We ran LAK + Boltzmann transport with a constant mean free path on LiIrAl2 in Fm-3m (r2SCAN structure) (remark: the same calculation in r2SCAN missed its lab check) and found that its ordinary Hall effect (OHE) coefficient at 295 K (weak field, negative for electrons) is 0.432 ×10⁻¹⁰ m³/C.
We ran r²SCAN with semicore states on an O atom (bonded to 2 Ga and 2 Zn at 1.93 to 2.10 Å) in amorphous indium gallium zinc oxide with an atomic ratio of In:Ga:Zn = 1:4:1 (sample 2, generated by quenching, no defect introduced) (remark: such values missed their lab check; a learned potential made the glass) and found that its electric quadrupole coupling constant C_Q of the O-17 nucleus is -2.66 MHz.
When Ar in an interstitial position in CoSi₂ in Fm3̄m is calculated with r²SCAN (remark: not checked against measurements; a host atom left its site as it relaxed; may depend on the cell's size), the E_f − E_f,min for Ar sites, Co-rich limit bounded by zero native defect formation energy is 3.34 eV, the E_f − E_f,min for Ar sites, Si-rich limit bounded by zero native defect formation energy is 4.28 eV and the formation energy relative to the most stable Ar site, at the midpoint of the chemical potential range is 3.81 eV.
When a C atom (in C3H9Si; bonded to 3 H and Si; C-Si 1.87 Å) of the adsorbed product of the step SiMe3(NMe2) → SiMe3* + NMe2* on pristine (110) facet of rutile-type TiO₂ (adsorbed at an areal density of 0.87/nm²) is calculated with PBEsol ΔSCF on r²SCAN+rVV10 geometries (remark: not checked against measurements; the product may have lower forms), the XPS chemical shift of C 1s with respect to C bonded to 3 H and one Si in gaseous (dimethylamino)trimethylsilane is -0.01 eV.